DFT results

1. rutile TiO2 with 1 Si for Ti in 8 formula units, (110) film at -2% biaxial strain, space group C2/m: r²SCAN+rVV10 (remark: not checked against measurements; for one orientation of the dopants) fraction of O character at the top of the valence band 0.97, CBM Ti fraction 0.91, CBM O fraction 0.08
2. anatase TiO$_{2}$ co-doped with 2 In and 2 Ta on Ti sites per 8 formula units, lowest-energy configuration found, relaxed to zero stress, space group P-1: r²SCAN+rVV10 (remark: not checked against measurements) fraction of O character at the top of the valence band 0.95, CBM Ti fraction 0.95, CBM O fraction 0.05
3. Ruddlesden-Popper phase Ba$_{2}$TiO$_{4}$, (001) film at 0% biaxial strain, space group Fmm2: r²SCAN+rVV10 (remark: not checked against measurements) fraction of O character at the top of the valence band 0.93, fraction of Ba character at the top of the valence band 0.06, CBM Ti fraction 0.94, CBM O fraction 0.05
4. rutile TiO$_{2}$ with 2 Ti replaced by Al and 1 oxygen vacancy in a supercell of 8 formula units, lowest-energy config. found, (001) film strained to match RuO$_{2}$, s.g. Cm: r²SCAN+rVV10 (remark: not checked against measurements) fraction of O character at the top of the valence band 0.98, CBM Ti fraction 0.89, CBM O fraction 0.09
5. CaTiO$_{3}$ (perovskite, 8 f.u. cell, 3 Hf in place of Ti), single stress-free SQS cell, P1: r²SCAN+rVV10 (remark: not checked against measurements) fraction of O character at the top of the valence band 0.94, CBM Ti fraction 0.93, CBM O fraction 0.06
6. (La, H) co-doped rutile TiO$_{2}$ (2 Ti-site La and 2 interstitial H in 8 f.u.), lowest-energy configuration found, relaxed to zero stress, space group P-1: r²SCAN+rVV10 (remark: not checked against measurements; the rutile cell is probably only metastable; the rutile cell is partly reconstructed) fraction of O character at the top of the valence band 0.96, CBM Ti fraction 0.92, CBM O fraction 0.07
7. CaTiO$_{3}$ (perovskite, 8 f.u. cell, 3 Sn in place of Ti), single stress-free SQS cell, P1: r²SCAN+rVV10 (remark: not checked against measurements) fraction of O character at the top of the valence band 0.95, CBM Ti fraction 0.94, CBM O fraction 0.05
8. anatase TiO$_{2}$ supercell of 8 formula units with 1 Ti replaced by Ga and 1 H added interstitially, most stable arrangement identified, P1 cell fully relaxed at 0 GPa: r²SCAN+rVV10 (remark: not checked against measurements) fraction of O character at the top of the valence band 0.98, CBM Ti fraction 0.98
9. perovskite SrTiO3 with 3 Ba for Sr in 4 formula units, lowest arrangement found, (001) film clamped to the lattice of SrVO3, space group P4mm: r²SCAN+rVV10 (remark: not checked against measurements; functionals give different forms of the perovskite cell; for one orientation of the dopants) fraction of O character at the top of the valence band 0.99, CBM Ti fraction 0.96
10. rutile TiO2, (101) film clamped to the lattice of IrO2, space group P21/c: r²SCAN+rVV10 (remark: not checked against measurements) fraction of O character at the top of the valence band 0.97, CBM Ti fraction 0.96
11. rutile TiO$_{2}$/SiO$_{2}$ (110) superlattice, 3 and 1 cation planes in turn, stress-free, space group Pmma: r²SCAN+rVV10 (remark: not checked against measurements; functionals give different space groups) fraction of O character at the top of the valence band 0.98, CBM Ti fraction 0.92, CBM O fraction 0.06
12. anatase TiO$_{2}$ supercell of 16 formula units with 1 Ti replaced by Ga and 1 H added interstitially, most stable arrangement identified, P1 cell fully relaxed at 0 GPa: r²SCAN+rVV10 (remark: not checked against measurements) fraction of O character at the top of the valence band 0.97, CBM Ti fraction 0.98